PBEsol predicts that Zr4Au4AlGa3 (P-43m) (+3% uniaxial strain along [001]) has an average volume per atom of 20.3 Å3/atom.

PBEsol predicts that ScTaC2 (Pmmn) (-1% uniaxial strain along [100]) has an average volume per atom of 11.4 Å3/atom.

r2SCAN gives Y4SnPTe2 (P2/m) (P2/m order with 46% unlike pairs) an average volume per atom of 28.1 Å3/atom.

r2SCAN gives NaIn2Br3 (Immm) (Immm order) an average volume per atom of 33.0 Å3/atom.